DFT results

According to r2SCAN, for one domain at 0 K, ZnHfN₂ in Pna2₁, #33 has a size of the longitudinal piezoelectric coefficient d along c of 20.4 pC/N.
At the PBEsol, for one domain at 0 K level, NaBa₄Be₂Zr₂B₆O₁₈ICl₂ in P4₂nm, #102 shows a size of the longitudinal piezoelectric coefficient d along c of 20.4 pC/N.
At the r2SCAN, for one domain at 0 K level, NaLi₅Zn₃Se₃S₃ in P31m, #157 shows a size of the longitudinal piezoelectric coefficient d along c of 16.5 pC/N.
According to r2SCAN, for one domain at 0 K, Na₃PO₄ (tribasic sodium phosphate) in I4̄2m, #121 has a size of the longitudinal piezoelectric coefficient d along c of 0.0 pC/N.
According to r2SCAN, for one domain at 0 K, LiCaAsO₄ in P31c, #159 has a size of the longitudinal piezoelectric coefficient d along c of 2.6 pC/N.
At the r2SCAN, for one domain at 0 K level, Zn₁₆Zr₁₅TiN₃₂ in Pm, #6 shows a size of the longitudinal piezoelectric coefficient d along c of 38.2 pC/N.
At the r2SCAN, for one domain at 0 K level, PbTi₂GeO₆ in R3, #146 shows a size of the longitudinal piezoelectric coefficient d along c of 38.0 pC/N.